* tetragonal SrTe3 [P-421m]: r2SCAN+rVV10 shifted to the HSE06 gap refractive index at 589 nm (E ⊥ c) 4.86, n (E ∥ c, λ = 589 nm) 6.07
* monoclinic C14H14ClNO5 [P21]: r2SCAN+rVV10 shifted to the HSE06 gap real part of the refractive index for E ∥ b at 589 nm 1.61, RI at 589 nm (vibration direction 15° from a) 1.71, principal refractive index at 589 nm (axis inclined 11° to c) 1.87
* KSrMoF6 [P-31c]: r2SCAN+U shifted to the HSE06 gap refractive index at 589 nm (E ⊥ c) 1.49, n (E ∥ c, λ = 589 nm) 1.46
* orthorhombic ZrAg2Fr2Te4 [C222]: r2SCAN+rVV10 shifted to the HSE06 gap real part of the refractive index for E ∥ a at 589 nm 2.84, real part of the refractive index for E ∥ b at 589 nm 2.77, n (E ∥ c, λ = 589 nm) 2.80